r²SCAN predicts that the (001) surface of LaCuMnSe3 (space group P21/m) (ending in Se over MnSe) has a moment within spheres of topmost atoms (Mn) of 4.40 μB.

r²SCAN predicts that the (103) surface of Sr2Cu2CoO2S2 (space group I4/mmm) (ending in half a plane of OS2 over Cu) has a moment within spheres of topmost atoms (Co) of 2.21 μB.

r²SCAN gives the (001) surface of Na2Cu2Si4O11 (space group P-1) (ending in O over Cu) a moment within spheres of topmost atoms (Cu) of 0.62 μB.

r²SCAN predicts that the (103) surface of Sr2RhO4 (space group I41/acd) (ending in SrO (out of Sr2RhO2) over O, SrRhO (out of Sr2RhO2), O, O, Sr2RhO2, O, O, Sr2RhO2 and O) has a moment within spheres of topmost atoms (Rh) of 0.59 μB.